First-principles data

Compound & Space group & Theory & me* in the ab plane [mₑ] & Electron mass parallel to the c-axis [mₑ] \\
\hline
Sr3CaMnO6 & #167 & r²SCAN+U & 6.0 & 6.4 \\
Cu2BeSiS4 & #121 & r2SCAN & 0.41 & 2.3 \\